First-principles data

With ωB97X-D3(BJ), we obtain for gaseous Sn(OH)4⁻ (doublet, anion of: tetrahydroxotin) a zero-point energy of 1.422 eV.

Calculations on gaseous SiHMeCl2⁺ (doublet, cation of: dichloro(methyl)silane) with ωB97X-D3(BJ) yield a zero-point energy of 1.272 eV, a lowest harmonic wavenumber of 137 cm-1 and a highest harmonic wavenumber of 3241 cm-1.

Calculations on gaseous GeS⁻ (doublet, anion of: germanium monosulfide) with ωB97X-D3(BJ) yield a zero-point energy of 0.031 eV and a harmonic wavenumber of 508 cm-1.

Calculations on gaseous SnH3(NMe2)⁻ (doublet, anion of: (dimethylamido)trihydridotin) with ωB97X-D3(BJ) (remark: the ion is at best metastable) yield a zero-point energy of 2.663 eV.

With ωB97X-D3(BJ), we obtain for gaseous SnFCl2 (name: dichlorofluorotin) a zero-point energy of 0.110 eV.

With ωB97X-D3(BJ), we obtain for gaseous GaCl3(CO)⁻ (doublet, anion of: carbonyltrichlorogallium) a zero-point energy of 0.273 eV, a lowest harmonic wavenumber of 53 cm-1 and a highest harmonic wavenumber of 1900 cm-1.

With ωB97X-D3(BJ), we obtain for gaseous GeOBr (name: bromooxogermanium) a zero-point energy of 0.080 eV.

With ωB97X-D3(BJ), we obtain for gaseous TiF4(C2H4)⁻ (doublet, in loosely held pieces, anion of: (ethylene)tetrafluorotitanium) a zero-point energy of 1.632 eV.

With ωB97X-D3(BJ), we obtain for gaseous ZnH2⁺ (doublet, cation of: zinc dihydride) a zero-point energy of 0.167 eV.

Calculations on gaseous GeF(dmamp)⁺ (doublet, cation of: (1-dimethylamino-2-methyl-2-propoxo)fluorogermanium) with ωB97X-D3(BJ) yield a zero-point energy of 5.597 eV.

With ωB97X-D3(BJ), we obtain for gaseous Ta(CF3)Cl4⁻ (doublet, anion of: tetrachloro(trifluoromethyl)tantalum) a zero-point energy of 0.473 eV.

With ωB97X-D3(BJ), we obtain for gaseous WO2(OMe)2 (name: dimethoxodioxotungsten) a zero-point energy of 2.470 eV.